DFT results

Q: What does DFT (r2SCAN) give for interstitial H next to interstitial H in monoclinic ZrO2 [P21/c] (charge 0)?
A: The Bader charge of Zr (one atom 2.8 Å from the defect's centre) is 2.66 e, the Bader charge of O (one atom 2.9 Å from the defect's centre) is -1.36 e, the Bader charge of Zr (one atom 3.0 Å from the defect's centre) is 2.65 e, the Bader charge of O (one atom 3.2 Å from the defect's centre) is -1.36 e, the Bader charge of Zr (mean over 2 atoms 3.2 Å from the defect's centre) is 2.66 e and the Bader charge of Zr (one atom 3.7 Å from the defect's centre) is 2.65 e.